ωB97X-D3(BJ) run on gaseous Cr(CO)4(OH2)⁻, doublet, anion of: aquatetracarbonylchromium finished: Hirshfeld charge of the chromium atom = 0.12 e, minimum Hirshfeld charge on a single CO ligand = -0.35 e, most positive stockholder (Hirshfeld) charge on a single carbon monoxide ligand = -0.29 e, Hirshfeld charge on the aqua ligand = 0.11 e, Hirshfeld Nα − Nβ for the Cr atom = 0.49, min. Hirshfeld spin on one CO ligand = 0.01